Calculated properties

Formula & Symmetry & Theory & net magnetization [Bohr magnetons per atom] \\
\hline
Mn$_{4}$GaC$_{2}$ & Cmcm & DFT-r2SCAN & 1.42 \\
Ba$_{8}$PtN$_{2}$ & C2/m & r²SCAN+rVV10 & 0.03 \\
YbS$_{2}$Cl$_{2}$ & P$\bar{1}$ & r²SCAN+rVV10 & 0.07 \\
CoPt$_{4}$ & R$\bar{3}$m & DFT-r2SCAN & 0.00 \\
Mn$_{2}$Pd$_{6}$B & Fm$\bar{3}$m & DFT-r2SCAN & 1.04 \\
KPbCrF$_{6}$ & P$\bar{3}$1c & r²SCAN+U & 0.33 \\
Rb3NaU3S8 & R-3m & r²SCAN+rVV10 & 0.40 \\
CeEuV2O8 & I-4m2 & DFT-r2SCAN & 0.58 \\